* Tl2SeCl2Br4 (I4/m, no. 87), (101) slab, d_slab = 5.8 Å: EV93 ionization energy 6.3 eV
* tantalum oxide TaO2 (P2_1/c, no. 14), (010) slab, d_slab = 4.8 Å: r²SCAN+D3(BJ)-ATM ionization energy 4.9 eV